Computed values

We ran MACE-MPA-0 (machine-learned potential) on CoAu2AgSn4 [P2/m] (+1% uniaxial strain along [010]) and found that its E(ε) − E(0) is 0.388 meV atom⁻¹ and its uniaxial stress (tension positive) is 0.571 GPa.

When W3Mo [No. 10] (shear strain of +3% between the [001] and [010] directions) is calculated with PET-OMat-S (machine-learned potential), the E(ε) − E(0) is 5.936 meV atom⁻¹ and the σ_shear is 3.955 GPa.